First-principles data

With HSE06 with spin–orbit coupling, we obtain for electrons in the conduction band of Pt₂Tl₂O₇ pyrochlore an absolute Seebeck coefficient S(T = 900 K) at doping level N = 1e+18 cm⁻³ of -538 μV/K, an absolute Seebeck coefficient S(T = 900 K) at doping level N = 1e+19 cm⁻³ of -342 μV/K and an absolute Seebeck coefficient S(T = 900 K) at doping level N = 1e+20 cm⁻³ of -161 μV/K.

With PBEsol with spin–orbit coupling, we obtain for YCuSb2 (P4/nmm) a Drude plasma energy of 4.9 eV, a square root of the mean-square Fermi velocity of 0.88 ×10⁶ m/s, an electronic density of states N(E_F) for both spin directions of 0.26 per eV per atom, an EPC constant λ of 0.33, an electron-phonon coupling parameter for transport of 0.36 and a phonon energy at 50% of the integrated transport EPC strength λ_tr of 14 meV.

Calculations on OsNd₂NaO₆ (No. 14) (at 600 kelvin) with r2SCAN yield a wavenumber below which modes carry 50% of the heat in a polycrystal with 100 nm grains of 57 cm^-1 and a wavenumber below which modes carry 90% of the heat in a polycrystal with 100 nm grains of 230 cm^-1.

Calculations on NiWO4 (C2/m) (at 600 K) with r2SCAN+U yield a wavenumber below which vibrational modes carry 50% of the heat current of 53 cm^-1 and a wavenumber below which vibrational modes carry 90% of the heat current of 157 cm^-1.

With r2SCAN with spin–orbit coupling, we obtain for Ag₂VO₆As (No. 2) (remark: The undoped crystal's own electrons and holes change the coefficient by 10 μV/K or more up to 10¹⁸ per cm³ at 900 K, and the second set's often at heavier doping and lower temperature too. Those values hang on the gap, and on giving electrons and holes the same relaxation time. r2SCAN usually makes a gap too narrow. HSE06 gives these bands a gap of 2.88 eV; The holes are so heavy that they may hop rather than move in bands, which the calculation assumes) an intrinsic Seebeck coefficient at 900 K with DOS scattering of -845 μV/K.

With r2SCAN, we obtain for Na2CN2 (C2/m) (at 300 K) a wavenumber below which vibrational modes carry 50% of the heat current of 121 cm^-1 and a wavenumber below which vibrational modes carry 90% of the heat current of 208 cm^-1.

Calculations on TbOsGa3 (Pm-3m) with r2SCAN yield a resistivity temperature coefficient α at 300 K of 0.35 % per K, a specific electrical resistance at 77 K of 8.7 micro-ohm cm, an electrical resistivity ρ at 300 K of a 8 nm wire oriented along the most favourable of the three axes of 78 micro-ohm cm, a current-weighted electron mean free path at 300 K of 5.4 nm, a Drude relaxation time at 300 K of 8.4 fs and an electronic thermal conductivity from the Wiedemann–Franz law at 300 K of 16 W m⁻¹ K⁻¹.

With r2SCAN, we obtain for NiNaH₃ (No. 221) (at 300 kelvin) a wavenumber below which vibrational modes carry 50% of the heat current of 148 cm^-1 and a wavenumber below which vibrational modes carry 90% of the heat current of 231 cm^-1.

Calculations on CrRbSe₂ (No. 160) with r2SCAN yield a 1D u_rms(Rb) at 0 K of 0.050 angstrom, a 1D u_rms(Cr) at 0 K of 0.043 angstrom and a 1D u_rms(Se) at 0 K of 0.042 angstrom.

With r2SCAN, we obtain for Ag2CdSnSe2S2 (C2) a binding energy E_b of the Frohlich hole polaron of 17 meV and a large-polaron binding energy for electrons of 6 meV.

Calculations on Y₂SrO₄ (No. 62) with r2SCAN yield a Raman shift Δν̃ of the most intense peak of 411 cm^-1, a strongest Raman peak area as % of total spectral area of 12, a Raman efficiency (strongest line) of 23 ×10⁻⁹ per cm per sr, a combined scattering efficiency of all Raman-active modes of 190 ×10⁻⁹ per cm per sr and a ⟨ε_∞⟩ of 3.85.

With r2SCAN with spin–orbit coupling, we obtain for holes in Tl2TiF6 (P-3m1) an absolute Seebeck coefficient S(T = 900 K) at doping level N = 1e+18 cm⁻³ of 837 μV/K, an absolute Seebeck coefficient S(T = 900 K) at doping level N = 1e+19 cm⁻³ of 639 μV/K, an absolute Seebeck coefficient S(T = 900 K) at doping level N = 1e+20 cm⁻³ of 441 μV/K and an absolute Seebeck coefficient S(T = 900 K) at doping level N = 1e+21 cm⁻³ of 243 μV/K.

Calculations on ZnCu₂GeTe₂S₂ (No. 5) (at 300 kelvin) with r2SCAN yield a wavenumber below which modes carry 50% of the heat in a polycrystal with 100 nm grains of 47 cm^-1 and a wavenumber below which modes carry 90% of the heat in a polycrystal with 100 nm grains of 88 cm^-1.

With r2SCAN with spin–orbit coupling, we obtain for electrons in Cu2MgSiSe4 (Pmn21) an absolute Seebeck coefficient S(T = 600 K) at doping level N = 1e+18 cm⁻³ of -367 μV/K, an absolute Seebeck coefficient S(T = 600 K) at doping level N = 1e+19 cm⁻³ of -185 μV/K and an absolute Seebeck coefficient S(T = 600 K) at doping level N = 1e+20 cm⁻³ of -93 μV/K.

Calculations on BaBPO₅ (No. 154) (at 600 kelvin) with r2SCAN yield a cubic-to-harmonic force ratio in percent at classical thermal displacements of 19, a percent of heat-carrying phonon scattering due to four-phonon processes of 23 and a tunnelling contribution as a percentage of thermal conductivity of 34.

Calculations on double perovskite RuDySr₂O₆ (at 300 kelvin) with r2SCAN yield an intragranular κ_lat along the a axis (grain size 100 nm) of 2.3 W m⁻¹ K⁻¹, a lattice thermal conductivity along the b axis within a single 100 nm grain of 2.3 W m⁻¹ K⁻¹ and a grain-interior phonon thermal conductivity parallel to c at 100 nm grain size of 2.4 W m⁻¹ K⁻¹.

With HSE06 with spin–orbit coupling, we obtain for holes in Sr2CaTeO6 (P21/c) (remark: The holes are so heavy that they may hop rather than move in bands, which the calculation assumes) an absolute Seebeck coefficient S(T = 600 K) at doping level N = 1e+18 cm⁻³ of 855 μV/K, an absolute Seebeck coefficient S(T = 600 K) at doping level N = 1e+19 cm⁻³ of 657 μV/K, an absolute Seebeck coefficient S(T = 600 K) at doping level N = 1e+20 cm⁻³ of 459 μV/K and an absolute Seebeck coefficient S(T = 600 K) at doping level N = 1e+21 cm⁻³ of 262 μV/K.

Calculations on ordered SrSe₀.₈S₀.₂ (No. 139) with r2SCAN+rVV10 yield an E_f of -2.40 eV per atom.

With r2SCAN+rVV10, we obtain for ordered Sc₂Te₂.₅Se₀.₅ (No. 12) (at 300 kelvin) a median heat-carrier MFP of 27 nm, a median group velocity of heat-carrying phonons of 1.7 km/s and a median relaxation time of heat-carrying phonons of 16 ps.

With r2SCAN+rVV10, we obtain for Ga₂CuAsTe₂ (No. 119) an α_V/3 at 100 K of 4.5 10⁻⁶/K, an α_V/3 at 200 K of 7.2 10⁻⁶/K, an α_V/3 at 300 K of 8.0 10⁻⁶/K, an α_V/3 at 400 K of 8.2 10⁻⁶/K, an α_V/3 at 500 K of 8.4 10⁻⁶/K and an α_V/3 at 700 K of 8.5 10⁻⁶/K.

With HSE06 with spin–orbit coupling, we obtain for hole carriers in LaAsTe (No. 62) an absolute Seebeck coefficient S(T = 300 K) at doping level N = 1e+18 cm⁻³ of 495 μV/K, an absolute Seebeck coefficient S(T = 300 K) at doping level N = 1e+19 cm⁻³ of 300 μV/K, an absolute Seebeck coefficient S(T = 300 K) at doping level N = 1e+20 cm⁻³ of 121 μV/K and an absolute Seebeck coefficient S(T = 300 K) at doping level N = 1e+21 cm⁻³ of 25 μV/K.

With r2SCAN, we obtain for Mn₂BaAsP (No. 107) a first moment of the normalized barium partial phonon density of states of 73 cm^-1, a first moment of the normalized manganese partial phonon density of states of 178 cm^-1, a first moment of the normalized arsenic partial phonon density of states of 153 cm^-1 and a first moment of the normalized phosphorus partial phonon density of states of 242 cm^-1.

With r2SCAN with spin–orbit coupling, we obtain for electrons in TlInS2-III (P63/mmc) (remark: The undoped crystal's own electrons and holes change the coefficient by 10 μV/K or more up to 10¹⁸ per cm³ at 600 K and up to 10¹⁹ at 900 K, and the second set's often at heavier doping and lower temperature too. Those values hang on the gap, and on giving electrons and holes the same relaxation time. r2SCAN usually makes a gap too narrow. HSE06 gives these bands a gap of 0.82 eV) a (S²σ/τ)_max at T = 900 K subject to abs(S) ≥ 100 μV/K of 21 ×10¹⁰ W/(m K² s).

With r2SCAN, we obtain for LaCa₂SbO₆ (No. 7) (remark: signs depend on the cell's orientation) a piezoelectric stress coefficient e11 of 0.08 C m⁻², a piezoelectric stress coefficient e12 of -0.33 C m⁻², a piezoelectric stress coefficient e13 of -0.08 C m⁻², a piezoelectric stress coefficient e15 of -0.14 C m⁻², a piezoelectric stress coefficient e24 of -0.03 C m⁻² and a piezoelectric stress coefficient e26 of -0.08 C m⁻².